## L21 GaCo2Ta
PBEsol results
total magnetic moment per atom: 0.49 μB/atom

## HgMn3Te4 (space group P1), uniaxial strain ∥ [010]: -3%
HSE06 results
total magnetic moment per atom: 0.00 μB/atom

## TmBi2Se4Br (space group P4/mmm)
HSE06 results
total magnetic moment per atom: 0.23 μB/atom

## PdMnHg (space group P4/nmm)
PBEsol results
remark: not the ground state
total magnetic moment per atom: 1.02 μB/atom

## ZrVS3Se (space group P3m1), on the lattice of ZrSnS3Se
rev-vdW-DF2 results
total magnetic moment per atom: 0.17 μB/atom

## VO2 (space group Fm-3m)
PBEsol+U+SOC results
total magnetic moment per atom: 0.33 μB/atom

## Ni6AlSi (space group P4/mmm)
r2SCAN results
total magnetic moment per atom: 0.15 μB/atom

## Co4RhNb (space group F-43m)
SOGGA results
total magnetic moment per atom: 0.93 μB/atom

## Mn2Sr2OTe2F2 (space group I4/mmm), uniaxial strain ∥ [110]: -1.5%
r2SCAN+rVV10 results
total magnetic moment per atom: 0.00 μB/atom

## VGaF6 (space group R-3), on the lattice of NiGaF6
r2SCAN results
total magnetic moment per atom: 0.25 μB/atom

## InZnAgMn (space group P4mm), -2.25% strain along the [110] axis, no transverse cell relaxation
r2SCAN results
total magnetic moment per atom: 0.88 μB/atom

## ZnNiCoFeN (space group Pmmm)
optB86b-vdW results
total magnetic moment per atom: 0.62 μB/atom

## CoIrMnGe (space group F-43m), at 3 GPa
PBEsol+SOC results
total magnetic moment per atom: 1.24 μB/atom

## TiW3NbC5 (space group P3m1)
LDA results
total magnetic moment per atom: 0.00 μB/atom

## MnGa4 (space group Im-3m), +2% biaxial strain in the (111) plane
PBEsol results
total magnetic moment per atom: 0.00 μB/atom

## AlMnAgTe3 (space group Cm)
PBEsol results
remark: not the ground state
total magnetic moment per atom: 0.83 μB/atom

## NiRbCsO2 (space group Cmcm)
PBEsol+SOC results
total magnetic moment per atom: 0.40 μB/atom

## Cu2PdNi5 (space group I4/mmm)
HSE06 results
total magnetic moment per atom: 0.57 μB/atom

## GaFe3Si2 (space group P6/mmm), +1.6% biaxial (0001) strain at constant perpendicular cell length
HSE06 results
total magnetic moment per atom: 0.00 μB/atom

## Ir3Fe (space group P4/mmm), +2.25% biaxial (001) strain at constant perpendicular cell length
PBEsol results
total magnetic moment per atom: 0.00 μB/atom

## MnZr3O (space group Pm-3m)
r2SCAN+rVV10 results
total magnetic moment per atom: 0.56 μB/atom

## L12 Pt3Ni (space group Pm-3m), +2.25% shear strain between [110] and [001]
r2SCAN results
total magnetic moment per atom: 0.42 μB/atom

## Zn2Mn6CN (space group Fm-3m)
HSE06 results
total magnetic moment per atom: 2.26 μB/atom

## CrHf2N (space group Immm)
MN15-L results
total magnetic moment per atom: 0.58 μB/atom